DFT results

Na2Ti3O7 [#11] | DD-r2SCANH | DD-r2SCANH minimum direct gap minus fundamental gap: 0.02 eV
Cu2HfI6 [#2] | DD-r2SCANH with spin-orbit coupling | DD-r2SCANH minimum direct gap minus fundamental gap: 0.09 eV
LiAlSiO4 [#82] | DD-r2SCANH | DD-r2SCANH minimum direct gap minus fundamental gap: 0.40 eV
Be2BPN4 [#7] | DD-r2SCANH | DD-r2SCANH minimum direct gap minus fundamental gap: 0.23 eV
RaSmCdPSe2 [Cmcm] | DD-r2SCANH (remark: 4f levels left out) | DD-r2SCANH minimum direct gap minus fundamental gap: 0.10 eV
AgBeAlTe3 [#4] | DD-r2SCANH with spin-orbit coupling | DD-r2SCANH minimum direct gap minus fundamental gap: 0.30 eV
LuHf2ZrN5 [#8] | DD-r2SCANH with spin-orbit coupling | DD-r2SCANH minimum direct gap minus fundamental gap: 0.57 eV
HoPaO4 [#141] | DD-r2SCANH (remark: 4f levels left out) | DD-r2SCANH minimum direct gap minus fundamental gap: 0.22 eV
Hf4Zr16O37S [#1] | DD-r2SCANH with spin-orbit coupling | DD-r2SCANH minimum direct gap minus fundamental gap: 0.00 eV
K2Cu2HfTe4 [#21] | DD-r2SCANH with spin-orbit coupling | DD-r2SCANH minimum direct gap minus fundamental gap: 0.21 eV
NaSrTaSiO6 [#216] | DD-r2SCANH with spin-orbit coupling | DD-r2SCANH minimum direct gap minus fundamental gap: 0.00 eV
BeSiN2 [#29] | DD-r2SCANH | DD-r2SCANH minimum direct gap minus fundamental gap: 0.00 eV
NaCuTe [#109] | DD-r2SCANH with spin-orbit coupling | DD-r2SCANH minimum direct gap minus fundamental gap: 0.09 eV
CsAlW2O8 [P-3m1] | DD-r2SCANH with spin-orbit coupling | DD-r2SCANH minimum direct gap minus fundamental gap: 0.00 eV
Ca2Ag2Bi2Ge2(OH)2S7 [#11] | DD-r2SCANH with spin-orbit coupling | DD-r2SCANH minimum direct gap minus fundamental gap: 0.06 eV
LiCuAl2Se4 [#82] | DD-r2SCANH with spin-orbit coupling | DD-r2SCANH minimum direct gap minus fundamental gap: 0.00 eV
Ca3LaH9 [#164] | DD-r2SCANH with spin-orbit coupling | DD-r2SCANH minimum direct gap minus fundamental gap: 0.16 eV
MgAl2C2 [#186] | DD-r2SCANH | DD-r2SCANH minimum direct gap minus fundamental gap: 0.89 eV
Ta2Mo2O11 [#166] | DD-r2SCANH with spin-orbit coupling | DD-r2SCANH minimum direct gap minus fundamental gap: 0.00 eV
CuAl3PN5 [#4] | DD-r2SCANH with spin-orbit coupling | DD-r2SCANH minimum direct gap minus fundamental gap: 0.22 eV
ErTa7O19 [#188] | DD-r2SCANH (remark: 4f levels left out) | DD-r2SCANH minimum direct gap minus fundamental gap: 0.02 eV
LiCa2Mg2AlN4 [#12] | DD-r2SCANH | DD-r2SCANH minimum direct gap minus fundamental gap: 0.00 eV
BiSc3(BO3)4 [R3] | DD-r2SCANH with spin-orbit coupling | DD-r2SCANH minimum direct gap minus fundamental gap: 0.02 eV
PbBi4Si5O18 [Pm] | DD-r2SCANH with spin-orbit coupling | DD-r2SCANH minimum direct gap minus fundamental gap: 0.12 eV